First-principles data

Calculations on orthorhombic TaCrN$_{2}$ (space group Imm2) (in the unit cell of TaNbN$_{2}$) with vdW-DF-cx yield an electronic density of states near the Fermi level (within about 0.2 eV) of 0.556 states/eV per atom, an avg. Fermi velocity v$_{F}$ of 1.934 10⁵ m/s, a spin polarization near E$_{F}$ of 74.06 % and a largest local spin magnetic moment μ$_{spin}$ of 1.096 Bohr magnetons.